## FeCl2F6 (space group R-3)
r²SCAN+D3(BJ) results
DOS within ~0.2 eV of E_F: 0.593 states/eV per atom
spin polarization near E_F: 99.99 %
largest local magnetic moment (spin contribution): 2.493 Bohr magnetons

## CaF₆In (space group Fm3̄m), +3% biaxial (001) strain at constant perpendicular cell length
r²SCAN results
remark: doubtful: the average over energy may be far from the value at the Fermi level itself, and can even change the other way
DOS within ~0.2 eV of E_F: 1.811 states/eV per atom